First-principles data

single manganese adatom on the hydrogen-terminated (111) surface of silicon (one hydrogen atom per top-layer atom), reacted surface configurations included by DFT (PBEsol) (remark: the same calculation in r2SCAN+rVV10 missed its lab check; an atom lies within the surface; it reacts with the surface, and a lower structure may well be missing) -> binding energy against the free atom (positive if bound) 2.96 eV